At the PBE level, MoRe (space group R-3m) (constrained to the MoMn lattice) shows an electronic density of states near the Fermi level (within about 0.2 eV) of 0.957 states/eV per atom and an average Fermi velocity of 6.334 10⁵ m/s.
At the optB88-vdW level, ordered W₂Ga₀.₅Al₀.₅C (space group P-6m2) (constrained to the Cr₄GaAlC₂ lattice) shows an electronic density of states near the Fermi level (within about 0.2 eV) of 0.461 states/eV per atom.
At the LDA level, TaWS₂Se₂ (space group P3m1) ((0001) plane strained biaxially by +2.4%) shows an electronic density of states near the Fermi level (within about 0.2 eV) of 0.438 states/eV per atom.
At the PBE level, a 2D sheet of MoReS₂Se₂ (biaxial in-plane strain ε = +0.8%) shows an electronic density of states near the Fermi level (within about 0.2 eV) of 0.553 states/eV per atom, a total energy per atom referenced to zero strain of 1.171 meV/atom and an average in-plane stress (tensile positive) of 0.725 N/m.
According to r2SCAN, Hf₃In₂Ga₃ (space group P-6m2) has an electronic density of states near the Fermi level (within about 0.2 eV) of 0.492 states/eV per atom.
According to LDA, Cd₃B₂Ge₃C₂ (space group P-6m2) (6 GPa) has an electronic density of states near the Fermi level (within about 0.2 eV) of 0.316 states/eV per atom.
According to rSCAN, Sr₂RuO₂S₂ (space group Imm2) has an electronic density of states near the Fermi level (within about 0.2 eV) of 0.427 states/eV per atom.
According to optB86b-vdW, SrSn₂Si₂ (space group P-3m1) (constrained to the SrAl₂Si₂ lattice) has an electronic density of states near the Fermi level (within about 0.2 eV) of 0.457 states/eV per atom.
At the PBE level, GeSiCSn (space group Cm) (+3% (001) biaxial strain, out-of-plane dimension fixed) shows an electronic density of states near the Fermi level (within about 0.2 eV) of 0.093 states/eV per atom, a total energy per atom referenced to zero strain of 19.36 meV/atom and a direction-averaged in-plane stress σip (positive for tension) of 5.218 GPa.
At the optB88-vdW level, B1 InN (remark: doubtful) shows an electronic density of states near the Fermi level (within about 0.2 eV) of 0.030 states/eV per atom.
According to PBEsol, La₂PdCuSb₄ (space group P-4m2) ([110]–[001] shear strain: +4.5%) has an electronic density of states near the Fermi level (within about 0.2 eV) of 0.437 states/eV per atom, a total energy per atom referenced to zero strain of 4.753 meV/atom and a σ_shear of 1.438 GPa.
At the PBE level, breithauptite (NiSb) (space group P63/mmc) shows an electronic density of states near the Fermi level (within about 0.2 eV) of 0.546 states/eV per atom and an average Fermi velocity of 5.950 10⁵ m/s.
According to LDA, NiPdGe (space group P4/nmm) (remark: doubtful) has an electronic density of states near the Fermi level (within about 0.2 eV) of 0.154 states/eV per atom.
At the WC level, Ba₂BiNbO₆ (space group P4/mmm) (3 GPa) shows an electronic density of states near the Fermi level (within about 0.2 eV) of 0.124 states/eV per atom.
At the PBEsol level, ordered Cu₃Sn₀.₅Si₀.₅ (space group Pmm2) (+2.4% uniaxial strain parallel to [010]) shows an electronic density of states near the Fermi level (within about 0.2 eV) of 0.242 states/eV per atom, a total energy per atom referenced to zero strain of 1.757 meV/atom and a σ (uniaxial, tension positive) of 1.822 GPa.
According to PBE, Hg2SnSe2Te (space group I4/mmm) has an electronic density of states near the Fermi level (within about 0.2 eV) of 0.289 states/eV per atom.